Computed values

LC-ωPBE-D3(BJ)/SMD//B3LYP-D4 run on aqueous reaction SiF3-NHSiH3 + NH2O⁻ (Si–N scission, SiN_x cluster model), 3 added explicit waters, c(etchant) = 1 mol/L, along the associative path (remark: this method missed its lab check) finished: Gibbs energy of the third intermediate relative to the separated reactants (adduct, 25 °C) = -30.2 kJ/mol, Gibbs energy of the fourth intermediate relative to the separated reactants (adduct, 25 °C) = -53.0 kJ/mol, Gibbs energy of the fifth intermediate relative to the separated reactants (adduct, 25 °C) = -83.1 kJ/mol, Gibbs energy of the product complex relative to the separated reactants (25 °C) = -84.4 kJ/mol
LC-ωPBE-D3(BJ)/SMD//B3LYP-D4 run on splitting of Si(OH)F2–CH3 (a cluster mimicking low-k organosilica) at the Si–C bond by HF2⁻ under aqueous conditions, 3 added explicit waters, c(etchant) = 1 mol/L, along the associative path (remark: this method missed its lab check) finished: Gibbs energy of the third intermediate relative to the separated reactants (adduct, 25 °C) = 29.7 kJ/mol, Gibbs energy of the fourth transition state relative to the separated reactants (Si-C breaks and H transfer, 25 °C) = 132.7 kJ/mol, Gibbs energy of the product complex relative to the separated reactants (25 °C) = -92.1 kJ/mol
ωB97M-V/C-PCM//B3LYP-D4 run on aqueous cleavage of the Si-O bond of Si(OH)2F-OSi(OH)3 (a cluster model of SiO2) by water (helped by NH4⁺), 3 added explicit waters, c(etchant) = 1 mol/L, along the associative path (remark: this method missed its lab check) finished: Gibbs energy of the third intermediate relative to the separated reactants (adduct, 25 °C) = 57.4 kJ/mol, Gibbs energy of the product complex relative to the separated reactants (25 °C) = 31.4 kJ/mol
PBE0-D3(BJ)/SMD//B3LYP-D4 run on the aqueous cleavage of the Si-N bond of Si(NH2)(OH)2-NHSiH3 (a cluster model of silicon nitride) by water (helped by H3PO4), 3 further explicit waters, etchant at 1 mol/L, associative path (remark: this method missed its lab check) finished: Gibbs energy of the third intermediate relative to the separated reactants (adduct, 25 °C) = -25.8 kJ/mol, Gibbs energy of the fourth transition state relative to the separated reactants (Si-N breaks, 25 °C) = -9.2 kJ/mol, Gibbs energy of the product complex relative to the separated reactants (25 °C) = -51.7 kJ/mol
LC-ωPBE-D3(BJ)/SMD//B3LYP-D4 run on the aqueous cleavage of the Si-O bond of SiF3-OSi(OH)3 (a cluster model of SiO2) by HF with acetic acid, 3 further explicit waters, etchant at 1 mol/L, its parts already together, associative path (remark: this method missed its lab check) finished: Gibbs energy of the third intermediate relative to the separated reactants (adduct, 25 °C) = 3.2 kJ/mol, Gibbs energy of the fourth transition state relative to the separated reactants (Si-O breaks, 25 °C) = 17.1 kJ/mol, Gibbs energy of the product complex relative to the separated reactants (25 °C) = 10.3 kJ/mol
PBE0-D3(BJ)/SMD//B3LYP-D4 run on In–As bond cleavage in In(OH)2(H2O)-AsH2 (InAs cluster model) by acetic acid in aqueous solution, 3 additional explicit H₂O, etchant at 1 mol L⁻¹, path starting with binding of the new group at the metal center (remark: this method missed its lab check; includes the metal's uptake of water; the metal may hold too few waters) finished: Gibbs energy of the third intermediate relative to the separated reactants (with the bond whole and a new group other than water on the metal, 25 °C) = 16.1 kJ/mol, Gibbs energy of the product complex relative to the separated reactants (25 °C) = 13.0 kJ/mol
ωB97M-V/C-PCM//B3LYP-D4 run on the aqueous cleavage of the Si-N bond of Si(OH)3-NH2 (a cluster model of silicon nitride) by F⁻, 4 further explicit waters, etchant at 1 mol/L, associative path (remark: this method missed its lab check) finished: Gibbs energy of the third intermediate relative to the separated reactants (adduct, 25 °C) = 9.2 kJ/mol, Gibbs energy of the fourth transition state relative to the separated reactants (Si-N breaks, 25 °C) = 12.7 kJ/mol, Gibbs energy of the product complex relative to the separated reactants (25 °C) = -32.0 kJ/mol
ωB97M-V/C-PCM//B3LYP-D4 run on the aqueous cleavage of the Ti-N bond of Ti(OH)3-NH2 (a cluster model of the oxidised surface of a nitride of Ti) by H2O2 (keeping its O-O bond), 3 further explicit waters, etchant at 1 mol/L, a path on which the metal first binds the new group (remark: this method missed its lab check; includes the metal's uptake of water; the metal may hold too few waters) finished: Gibbs energy of the third intermediate relative to the separated reactants (with the bond whole and a new group other than water on the metal, 25 °C) = -61.8 kJ/mol, Gibbs energy of the fourth transition state relative to the separated reactants (Ti-N breaks, 25 °C) = -10.5 kJ/mol, Gibbs energy of the product complex relative to the separated reactants (25 °C) = -56.2 kJ/mol
ωB97M-V/C-PCM//B3LYP-D4 run on oxidative attack of aqueous H2O2, together with HF, on the Ge–Si bond of the SiGe model cluster Ge(SiH3)(OH)2-SiH3, microsolvated by 3 additional waters, 1 M etchant with its components preassociated, oxidation via a stepwise route (remark: this method missed its lab check) finished: Gibbs energy of the third intermediate relative to the separated reactants (with the bond broken and nothing in its place, 25 °C) = 2.9 kJ/mol, Gibbs energy of the fourth intermediate relative to the separated reactants (with the bond broken and nothing in its place, 25 °C) = 0.6 kJ/mol, Gibbs energy of the fifth transition state relative to the separated reactants (Ge-O forms and O-O breaks, 25 °C) = 45.1 kJ/mol, Gibbs energy of the product complex relative to the separated reactants (25 °C) = -447.4 kJ/mol
ωB97M-V/C-PCM//B3LYP-D4 run on the aqueous cleavage of the Si-N bond of SiF3-N(SiH3)2 (a cluster model of silicon nitride) by water (helped by H2PO4⁻), 3 further explicit waters, etchant at 1 mol/L, associative path (remark: this method missed its lab check) finished: Gibbs energy of the third intermediate relative to the separated reactants (adduct, 25 °C) = -13.5 kJ/mol, Gibbs energy of the fourth transition state relative to the separated reactants (H transfer, 25 °C) = 20.6 kJ/mol, Gibbs energy of the fourth intermediate relative to the separated reactants (adduct, 25 °C) = 11.4 kJ/mol, Gibbs energy of the product complex relative to the separated reactants (25 °C) = -31.5 kJ/mol
LC-ωPBE-D3(BJ)/SMD//B3LYP-D4 run on Si-Ge bond breaking by HF2⁻(aq) in SiGe modeled as a SiF3-GeH3 cluster, 3 added explicit waters, c(etchant) = 1 mol/L, along the associative path (remark: this method missed its lab check) finished: Gibbs energy of the third intermediate relative to the separated reactants (with the bond broken and a new group on the center, 25 °C) = 19.8 kJ/mol, Gibbs energy of the fourth transition state relative to the separated reactants (2 H transfers, 25 °C) = 24.6 kJ/mol
ωB97M-V/SMD//B3LYP-D4 run on aqueous cleavage of the Si-N bond of Si(NH2)3-N(SiH3)2 (a cluster model of silicon nitride) by NH2OH (by its O), 3 added explicit waters, c(etchant) = 1 mol/L, along the associative path (remark: this method missed its lab check) finished: Gibbs energy of the third intermediate relative to the separated reactants (adduct, 25 °C) = -2.5 kJ/mol, Gibbs energy of the fourth transition state relative to the separated reactants (Si-N breaks, 25 °C) = 63.6 kJ/mol, Gibbs energy of the product complex relative to the separated reactants (25 °C) = -25.1 kJ/mol
r²SCAN-D4/SMD//B3LYP-D4 run on the aqueous cleavage of the Si-N bond of Si(OH)3-NHSiH3 (a cluster model of silicon nitride) by NH3, 3 further explicit waters, etchant at 1 mol/L, associative path (remark: this method missed its lab check) finished: Gibbs energy of the third intermediate relative to the separated reactants (adduct, 25 °C) = 49.0 kJ/mol, Gibbs energy of the fourth transition state relative to the separated reactants (Si-N breaks, 25 °C) = 69.2 kJ/mol, Gibbs energy of the product complex relative to the separated reactants (25 °C) = 27.4 kJ/mol
ωB97M-V/SMD//B3LYP-D4 run on Si nitride Si-N scission by H3PO4 (Si(OH)3-NHSiF3 cluster, aqueous phase), 3 added explicit waters, c(etchant) = 1 mol/L, along the associative path (remark: this method missed its lab check) finished: Gibbs energy of the third intermediate relative to the separated reactants (adduct, 25 °C) = 60.4 kJ/mol, Gibbs energy of the fourth transition state relative to the separated reactants (Si-N breaks and 2 H transfers, 25 °C) = 62.1 kJ/mol, Gibbs energy of the product complex relative to the separated reactants (25 °C) = -9.4 kJ/mol
ωB97M-V/SMD//B3LYP-D4 run on the aqueous cleavage of the Si-O bond of SiF3-OAs(OH)2 (a cluster model of arsenic-doped oxide) by F⁻, 3 further explicit waters, etchant at 1 mol/L, associative path (remark: this method missed its lab check) finished: Gibbs energy of the third intermediate relative to the separated reactants (adduct, 25 °C) = -10.7 kJ/mol, Gibbs energy of the fourth transition state relative to the separated reactants (Si-O breaks, 25 °C) = -7.5 kJ/mol, Gibbs energy of the product complex relative to the separated reactants (25 °C) = -27.6 kJ/mol
DLPNO-CCSD(T)/CBS//B3LYP-D4 plus ωB97M-V/SMD solvation run on Si nitride Si-N scission by H3PO4 (Si(NH2)3-NHSiH3 cluster, aqueous phase), 3 added explicit waters, c(etchant) = 1 mol/L, along the associative path (remark: this method missed its lab check) finished: Gibbs energy of the third intermediate relative to the separated reactants (adduct, 25 °C) = -17.8 kJ/mol, Gibbs energy of the fourth transition state relative to the separated reactants (2 H transfers, 25 °C) = -2.1 kJ/mol, Gibbs energy of the fourth intermediate relative to the separated reactants (adduct, 25 °C) = -41.2 kJ/mol, Gibbs energy of the fifth transition state relative to the separated reactants (Si-N breaks, 25 °C) = -15.8 kJ/mol, Gibbs energy of the product complex relative to the separated reactants (25 °C) = -90.0 kJ/mol
ωB97M-V/SMD//B3LYP-D4 run on Si–O bond-breaking reaction in the etching of SiO2 by aqueous OH⁻ with N(CH3)4⁺, modeled by the SiF3-OSi(OH)3 cluster, associative mechanism, 3 additional explicit waters, preformed etchant complex at 1 mol/L (remark: this method missed its lab check) finished: Gibbs energy of the third intermediate relative to the separated reactants (adduct, 25 °C) = -43.6 kJ/mol, Gibbs energy of the product complex relative to the separated reactants (25 °C) = -90.5 kJ/mol
PBE0-D3(BJ)/SMD//B3LYP-D4 run on the aqueous cleavage of the Si-O bond of Si(OH)F2-OSiH3 (a cluster model of SiO2) by two HF, 3 further explicit waters, etchant at 1 mol/L, its parts already together, associative path (remark: this method missed its lab check; a structure keeps a stray imaginary mode) finished: Gibbs energy of the third intermediate relative to the separated reactants (adduct, 25 °C) = 16.5 kJ/mol
LC-ωPBE-D3(BJ)/SMD//B3LYP-D4 run on the aqueous cleavage of the Si-N bond of Si(OSiH3)2(NH2)-NHSiH3 (a cluster model of silicon oxynitride) by F⁻, 3 further explicit waters, etchant at 1 mol/L, associative path (remark: this method missed its lab check) finished: Gibbs energy of the third intermediate relative to the separated reactants (adduct, 25 °C) = 31.6 kJ/mol, Gibbs energy of the fourth intermediate relative to the separated reactants (adduct, 25 °C) = 51.8 kJ/mol, Gibbs energy of the fifth intermediate relative to the separated reactants (adduct, 25 °C) = 63.7 kJ/mol, Gibbs energy of the sixth transition state relative to the separated reactants (Si-N breaks, 25 °C) = 69.3 kJ/mol, Gibbs energy of the product complex relative to the separated reactants (25 °C) = 16.3 kJ/mol
ωB97M-V/SMD//B3LYP-D4 run on reaction in which H2PO4⁻ helps water split the Si–N bond of the silicon nitride model fragment Si(NHSiH3)2(NH2)-NH2 in an aqueous medium, 3 added explicit waters, c(etchant) = 1 mol/L, along the associative path (remark: this method missed its lab check) finished: Gibbs energy of the third intermediate relative to the separated reactants (adduct, 25 °C) = 2.9 kJ/mol, Gibbs energy of the fourth intermediate relative to the separated reactants (adduct, 25 °C) = -19.8 kJ/mol, Gibbs energy of the fifth transition state relative to the separated reactants (Si-O breaks, 25 °C) = 26.5 kJ/mol, Gibbs energy of the fifth intermediate relative to the separated reactants (adduct, 25 °C) = -11.7 kJ/mol, Gibbs energy of the sixth transition state relative to the separated reactants (Si-N breaks, 25 °C) = 4.8 kJ/mol, Gibbs energy of the product complex relative to the separated reactants (25 °C) = -54.0 kJ/mol
ωB97M-V/SMD//B3LYP-D4 run on Ta-O bond breaking by HF2⁻(aq) in Ta2O5 modeled as a TaO(OH)2-OTaO(OH)2 cluster, 3 additional explicit H₂O, etchant at 1 mol L⁻¹, path starting with binding of the new group at the metal center (remark: this method missed its lab check; includes the metal's uptake of water; the metal may hold too few waters; forms with a further bridge, which can be much lower, were left out) finished: Gibbs energy of the third intermediate relative to the separated reactants (with the bond whole and a new group other than water on the metal, 25 °C) = -136.5 kJ/mol, Gibbs energy of the product complex relative to the separated reactants (25 °C) = -104.0 kJ/mol
ωB97M-V/SMD//B3LYP-D4 run on Hf-O bond breaking by HF2⁻(aq) in HfO2 modeled as a Hf(OH)3-OHf(OH)3 cluster, 2 additional explicit H₂O, etchant at 1 mol L⁻¹, path starting with binding of the new group at the metal center (remark: this method missed its lab check; includes the metal's uptake of water; the metal may hold too few waters; forms with a further bridge, which can be much lower, were left out) finished: Gibbs energy of the third intermediate relative to the separated reactants (with the bond whole and a new group other than water on the metal, 25 °C) = -177.1 kJ/mol, Gibbs energy of the fourth transition state relative to the separated reactants (Hf-O breaks, 25 °C) = -113.9 kJ/mol, Gibbs energy of the product complex relative to the separated reactants (25 °C) = -127.6 kJ/mol
LC-ωPBE-D3(BJ)/SMD//B3LYP-D4 run on the aqueous cleavage of the Si-N bond of Si(NH2)2F-NHSiH3 (a cluster model of silicon nitride) by water (helped by ethylenediamine), 3 further explicit waters, etchant at 1 mol/L, associative path (remark: this method missed its lab check) finished: Gibbs energy of the third intermediate relative to the separated reactants (adduct, 25 °C) = 12.4 kJ/mol, Gibbs energy of the product complex relative to the separated reactants (25 °C) = -38.7 kJ/mol
PBE0-D3(BJ)/SMD//B3LYP-D4 run on Ge-Si bond breaking by HF2⁻(aq) in SiGe modeled as a Ge(OH)2F-SiH3 cluster, 3 added explicit waters, c(etchant) = 1 mol/L, along the associative path (remark: this method missed its lab check) finished: Gibbs energy of the third intermediate relative to the separated reactants (with the bond broken and a new group on the center, 25 °C) = 137.7 kJ/mol, Gibbs energy of the fourth transition state relative to the separated reactants (2 H transfers, 25 °C) = 138.6 kJ/mol, Gibbs energy of the product complex relative to the separated reactants (25 °C) = -6.7 kJ/mol
PBE0-D3(BJ)/SMD//B3LYP-D4 run on Si-N bond breaking by H2O (HF-assisted, aqueous, Si3N4 cluster model Si(NH2)2F-NHSiH3), 3 added explicit waters, c(etchant) = 1 mol/L, along the associative path (remark: this method missed its lab check) finished: Gibbs energy of the third intermediate relative to the separated reactants (adduct, 25 °C) = -43.7 kJ/mol, Gibbs energy of the fourth transition state relative to the separated reactants (Si-O forms, 25 °C) = -29.1 kJ/mol, Gibbs energy of the fourth intermediate relative to the separated reactants (adduct, 25 °C) = -27.5 kJ/mol, Gibbs energy of the fifth transition state relative to the separated reactants (2 H transfers, 25 °C) = -24.2 kJ/mol, Gibbs energy of the fifth intermediate relative to the separated reactants (adduct, 25 °C) = -32.1 kJ/mol, Gibbs energy of the sixth transition state relative to the separated reactants (2 H transfers, 25 °C) = -23.0 kJ/mol
LC-ωPBE-D3(BJ)/SMD//B3LYP-D4 run on Ti–O bond rupture upon HF2⁻ attack on the Ti-silicate model compound Ti(OH)3-OSi(OH)3 in aqueous media, 3 additional explicit H₂O, etchant at 1 mol L⁻¹, path starting with binding of the new group at the metal center (remark: this method missed its lab check; includes the metal's uptake of water; the metal may hold too few waters; forms with a further bridge, which can be much lower, were left out) finished: Gibbs energy of the third intermediate relative to the separated reactants (with the bond whole and a new group other than water on the metal, 25 °C) = -29.4 kJ/mol, Gibbs energy of the fourth transition state relative to the separated reactants (Ti-O breaks, 25 °C) = -22.3 kJ/mol, Gibbs energy of the product complex relative to the separated reactants (25 °C) = -35.5 kJ/mol
LC-ωPBE-D3(BJ)/SMD//B3LYP-D4 run on wet-chemical oxidation of the Ga-P bond in GaP (Ga(OH)2(H2O)-PH2 cluster) by aqueous H2O2 containing H3O⁺, microsolvated by 3 additional waters, 1 M etchant with its components preassociated, oxidation via a stepwise route (remark: this method missed its lab check; includes the metal's uptake of water; the metal may hold too few waters) finished: Gibbs energy of the third intermediate relative to the separated reactants (with the bond whole and a new group other than water on the metal after the oxidant has split, 25 °C) = -371.7 kJ/mol, Gibbs energy of the fourth transition state relative to the separated reactants (2 H transfers, 25 °C) = -355.1 kJ/mol, Gibbs energy of the fourth intermediate relative to the separated reactants (with the bond whole and a new group other than water on the metal after the oxidant has split, 25 °C) = -363.8 kJ/mol, Gibbs energy of the fifth transition state relative to the separated reactants (Ga-P breaks, 25 °C) = -350.0 kJ/mol, Gibbs energy of the product complex relative to the separated reactants (25 °C) = -390.1 kJ/mol
LC-ωPBE-D3(BJ)/SMD//B3LYP-D4 run on Si–O bond cleavage in SiF3-OAs(OH)2 (a cluster model of As-doped oxide) by OH⁻ in aqueous solution, 3 added explicit waters, c(etchant) = 1 mol/L, along the associative path (remark: this method missed its lab check) finished: Gibbs energy of the third intermediate relative to the separated reactants (adduct, 25 °C) = -36.1 kJ/mol, Gibbs energy of the fourth intermediate relative to the separated reactants (adduct, 25 °C) = -12.7 kJ/mol, Gibbs energy of the product complex relative to the separated reactants (25 °C) = -67.3 kJ/mol
r²SCAN-D4/SMD//B3LYP-D4 run on Ge–Si bond oxidation in Ge(OH)3-SiH3 (SiGe cluster model) by aqueous H2O2, 1 M etchant, +3 explicit H2O, multi-step oxidation (remark: this method missed its lab check) finished: Gibbs energy of the third intermediate relative to the separated reactants (with the bond broken and nothing in its place, 25 °C) = 20.7 kJ/mol, Gibbs energy of the fourth intermediate relative to the separated reactants (with the bond broken and nothing in its place, 25 °C) = -20.9 kJ/mol, Gibbs energy of the fifth transition state relative to the separated reactants (Ge-O forms, O-O breaks and H transfer, 25 °C) = 21.1 kJ/mol, Gibbs energy of the product complex relative to the separated reactants (25 °C) = -424.7 kJ/mol
ωB97M-V/SMD//B3LYP-D4 run on the aqueous cleavage of the Si-N bond of Si(NH2)2(OH)-NHSiH3 (a cluster model of silicon nitride) by two HF, 3 further explicit waters, etchant at 1 mol/L, its parts already together, associative path (remark: this method missed its lab check) finished: Gibbs energy of the third intermediate relative to the separated reactants (adduct, 25 °C) = -108.0 kJ/mol, Gibbs energy of the fourth intermediate relative to the separated reactants (adduct, 25 °C) = -64.4 kJ/mol, Gibbs energy of the fifth transition state relative to the separated reactants (H transfer, 25 °C) = -59.4 kJ/mol, Gibbs energy of the fifth intermediate relative to the separated reactants (adduct, 25 °C) = -67.0 kJ/mol, Gibbs energy of the sixth transition state relative to the separated reactants (Si-N breaks, 25 °C) = -57.1 kJ/mol, Gibbs energy of the product complex relative to the separated reactants (25 °C) = -134.3 kJ/mol
PBE0-D3(BJ)/SMD//B3LYP-D4 run on aqueous cleavage of the Sn-O bond of Sn(CH3)(OH)2-OSn(OH)2CH3 (a cluster model of a tin-oxo resist) by HF2⁻ with NH4⁺, route starting with metal binding of the new group, in 1 M pre-associated etchant with 3 extra explicit solvent waters (remark: this method missed its lab check; includes the metal's uptake of water; the metal may hold too few waters; forms with a further bridge, which can be much lower, were left out) finished: Gibbs energy of the third intermediate relative to the separated reactants (with the bond whole and a new group other than water on the metal, 25 °C) = -31.6 kJ/mol, Gibbs energy of the fourth transition state relative to the separated reactants (Sn-O breaks, 25 °C) = -19.7 kJ/mol, Gibbs energy of the product complex relative to the separated reactants (25 °C) = -33.9 kJ/mol
PBE0-D3(BJ)/SMD//B3LYP-D4 run on aqueous reaction Si(OH)3-NHSiF3 + HF2⁻ (Si–N scission, SiN_x cluster model), 3 added explicit waters, c(etchant) = 1 mol/L, along the associative path (remark: this method missed its lab check) finished: Gibbs energy of the third intermediate relative to the separated reactants (adduct, 25 °C) = 20.7 kJ/mol, Gibbs energy of the fourth transition state relative to the separated reactants (Si-N breaks, 25 °C) = 24.2 kJ/mol, Gibbs energy of the product complex relative to the separated reactants (25 °C) = -20.8 kJ/mol